DFT results

Within MACE-MPA-0+D3(BJ) (machine-learned potential), a neutral O vacancy in KAs4O6Br (P6/mmm) (36-atom cell, from the pure elements) is found to have an E_f of 3.33 eV.
Within WC, a neutral Mg vacancy (VMg) in Mg2Ba2Sb2O (P63/mmc) (42-atom cell, μ_i = μ_i(pure element)) (remark: doubtful: it includes the strain energy of another functional's geometry) is found to have an E_f of 3.06 eV.
Within AM05, a neutral Y-on-In antisite (next to 6 Pd) in YPtPdIn (P-3m1) (32-atom cell, from the pure elements) (remark: doubtful: it includes the strain energy of another functional's geometry) is found to have an E_f of -0.17 eV.
Within N12, a neutral Ac vacancy (VAc) in Zn2AcPN4 (I-42m) (32-atom cell, μ_i = μ_i(pure element)) (remark: doubtful: it includes the strain energy of another functional's geometry) is found to have an E_f of 7.01 eV.
Within PET-OMat-S (machine-learned potential), a neutral S vacancy (VS) (site 2 of 3) in MoTaS3Te (Imm2) (24-atom cell, μ_i = μ_i(pure element)) (remark: doubtful: it includes the strain energy of another functional's geometry) is found to have an E_f of 3.02 eV.
A neutral interstitial H atom (H_i) in W2CuCaO8 (P-1) (36-atom cell, μ_i = μ_i(pure element)) was studied in DFT (r2SCAN) (remark: doubtful), where its E_f equals -0.52 eV.
Within r2SCAN+D3(BJ)+SOC, a neutral Rh vacancy (VRh) in Rh4SrSi3 (P4/mmm) (32-atom cell, μ_i = μ_i(pure element)) (remark: doubtful: it includes the strain energy of another functional's geometry) is found to have an E_f of 2.86 eV.
A neutral Sr interstitial (Sr_i) in SrLi2Se2 (P-3m1) (30-atom cell, μ_i = μ_i(pure element)) was studied in WC (remark: doubtful: it includes the strain energy of another functional's geometry), where its E_f equals 2.30 eV.